Simulation summary

Compound & Symmetry & Method & Vibrational free energy (50 K) [meV/atom] & Vibrational free energy (100 K) [meV/atom] & Vibrational free energy (200 K) [meV/atom] & Vibrational free energy (298 K) [meV/atom] & Vibrational free energy (600 K) [meV/atom] & Vibrational free energy (1000 K) [meV/atom] \\
\hline
ordered Ba$_{0.5}$Ca$_{0.5}$Al$_2$O$_4$ & Imm2 & DFT-r2SCAN & 80 & 79 & 71 & 56 & -21 & -178 \\